DFT results

Task: estimate the r2SCAN meta-GGA result for RuZrN2 (P-6m2, #187).
Answer: density of states N(E) averaged over approximately EF ± 0.2 eV 0.629 states/eV per atom and average electron speed at the Fermi level 2.875 10⁵ m/s

Task: estimate the DFT (PBE) result for HfTi3N4 (Cmmm, #65).
Answer: density of states N(E) averaged over approximately EF ± 0.2 eV 0.418 states/eV per atom

Task: estimate the PBE+D3(BJ) result for AlB3N2P2 (P3m1, #156) (+2.4% (0001) biaxial strain).
Answer: density of states N(E) averaged over approximately EF ± 0.2 eV 0.192 states/eV per atom and average in-plane normal stress (+ tensile, − compressive) 10.49 GPa

Q: What does DFT (PBE) give for Hf2Zr3C5 (R-3m) (+0.5% biaxial strain in the (10-10) plane)?
A: The density of states N(E) averaged over approximately EF ± 0.2 eV is 0.150 states/eV per atom, the total energy per atom referenced to zero strain is 0.984 meV/atom and the average in-plane normal stress (+ tensile, − compressive) is 2.514 GPa.

Task: estimate the revPBE result for SnTiC2 (R-3m, #166) (-2.4% (0001) biaxial strain).
Answer: density of states N(E) averaged over approximately EF ± 0.2 eV 0.241 states/eV per atom, average electron speed at the Fermi level 5.109 10⁵ m/s, total energy per atom referenced to zero strain 19.99 meV/atom and average in-plane normal stress (+ tensile, − compressive) -11.27 GPa

Task: estimate the DFT (PBE) result for ZnCo2Ge (Fm-3m, #225).
Answer: density of states N(E) averaged over approximately EF ± 0.2 eV 0.692 states/eV per atom and average electron speed at the Fermi level 2.469 10⁵ m/s

Task: estimate the DFT-LDA result for Li2SeO (P6_3mc, #186) (lattice fixed to that of Li2SO).
Answer: density of states N(E) averaged over approximately EF ± 0.2 eV 0.217 states/eV per atom

Task: estimate the LDA (VWN) result for indium suboxide (Pn-3m, #224).
Answer: density of states N(E) averaged over approximately EF ± 0.2 eV 0.516 states/eV per atom

Task: estimate the DFT (PBEsol) result for CSn5 (Imm2, #44) (under 2 GPa).
Answer: density of states N(E) averaged over approximately EF ± 0.2 eV 0.160 states/eV per atom

Task: estimate the DFT (PBEsol) result for TiV4Mo (F-43m) (+1.6% uniaxial strain along [001]).
Answer: density of states N(E) averaged over approximately EF ± 0.2 eV 1.339 states/eV per atom, total energy per atom referenced to zero strain 1.050 meV/atom and σ_uniaxial (tensile > 0) 1.827 GPa

Task: estimate the DFT (PBEsol) result for FeCoPd2 (Fm-3m).
Answer: density of states N(E) averaged over approximately EF ± 0.2 eV 1.570 states/eV per atom, average electron speed at the Fermi level 2.158 10⁵ m/s, spin polarisation of the electronic states near the Fermi level -87.14 % and largest on-site spin moment 3.067 μ_B

Q: What does r2SCAN meta-GGA give for Hf (Im-3m)?
A: The density of states N(E) averaged over approximately EF ± 0.2 eV is 1.867 states/eV per atom and the average electron speed at the Fermi level is 3.934 10⁵ m/s.

Q: What does DFT (PBE) give for TiVSi2 (Pmmm)?
A: The density of states N(E) averaged over approximately EF ± 0.2 eV is 0.726 states/eV per atom and the average electron speed at the Fermi level is 3.741 10⁵ m/s.

Task: estimate the SCAN result for Ta3Nb2P5 (Cm, #8).
Answer: density of states N(E) averaged over approximately EF ± 0.2 eV 0.148 states/eV per atom

Task: estimate the DFT-LDA result for Ge3C (P-4m2, #115).
Answer: density of states N(E) averaged over approximately EF ± 0.2 eV 0.103 states/eV per atom

Task: estimate the DFT-LDA result for beta-lithium aluminide (Fd-3m, #227).
Answer: density of states N(E) averaged over approximately EF ± 0.2 eV 0.172 states/eV per atom and average electron speed at the Fermi level 5.418 10⁵ m/s